HgZnS2 (Cm), under uniaxial strain of -3% in the [010] direction
functional: r2SCAN
electron effective mass: 0.11 m0

Ca2NF (P-3m1)
functional: PBEsol
electron effective mass: 0.36 m0

LiLa2FeO6 (R-3)
functional: PBEsol
electron effective mass: 1.09 m0

WMo3Te8 (Pmm2)
functional: PBEsol
remark: doubtful
electron effective mass: 0.49 m0

B1 KF, under 7.5 GPa pressure
functional: rSCAN
electron effective mass: 0.52 m0

MnO (R-3m), under uniaxial strain of -1% in the [11-20] direction
functional: PBEsol
electron effective mass: 0.32 m0

Li2MgNb2O7 (I4/mmm)
functional: LDA
electron effective mass: 0.41 m0

PF5 (P63/mmc), [1-100], [0001] shear strain component = +2.25%
functional: r2SCAN+D3(BJ)
electron effective mass: 0.69 m0